First-principles data

With Boltzmann transport in two models of scattering (r²SCAN's bands fitted to HSE06's, with spin-orbit coupling), we obtain for trigonal PtSSe (space group P3m1, no. 156) (temperature: 600, bands: hse06, doping: 20) a two-signed thermoelectric power at T = 600 K of 0.0 uV/K. Calculations on TaAs (space group P-6m2) with Boltzmann transport in two models of scattering (r²SCAN's bands fitted to HSE06's, with spin-orbit coupling) yield a two-signed thermoelectric power at T = 600 K of 0.0 uV/K. With Boltzmann transport in two models of scattering (r²SCAN's bands fitted to HSE06's, with spin-orbit coupling), we obtain for monoclinic STeZr (space group P2$_1$/m, no. 11) (temperature: 600, bands: hse06, doping: 20) a two-signed thermoelectric power at T = 600 K of 0.0 uV/K.